Calculated properties

Crystal  Space group  Theory  Result  expt.
trigonal Mn-Co-Ni compound Mn₃CoNi₂  P-3m1  r²SCAN  volume 12.1 Å³ per atom  -
Ti3Mo  Immm  r²SCAN  bulk modulus 135 GPa  -
scheelite-type zirconium silicate  -  HSE06  theoretical band gap 6.04 eV  ZrSiO4 (phase not stated): band gap = 6.5 eV (approximate)
orthorhombic Au-Cd-Zn compound Au₄Cd₃Zn  Cmmm  r²SCAN  spin polarisation of the current, negative for the minority spin 0.00 %; lowest plasma frequency of any direction 7.88 eV; highest plasma frequency of any direction 7.96 eV; resistivity times mean free path 10.8 10⁻¹⁶ Ω m²; resistivity times mean free path, along the best axis 10.4 10⁻¹⁶ Ω m²; resistivity times mean free path, along the worst axis 11.2 10⁻¹⁶ Ω m²  -
monoclinic K₄ZnSeS₂  P2₁  HSE06  magnetic moment 0.00 μB per atom  -
rhombohedral Li-Pt compound Li₂Pt₃  R-3m  r²SCAN  density 14.17 g/cm³; energy above competing phases 72 meV/atom; cohesive energy 4.55 eV/atom; states at Fermi level 0.31 per eV per atom  -
BeHfN2  R-3m  r²SCAN  volume 12.3 Å³ per atom  -
cubic calcium yttrium bismuth selenide Ca₂Y₆BiSe₇  Fm-3m  r²SCAN  bulk modulus 71 GPa  -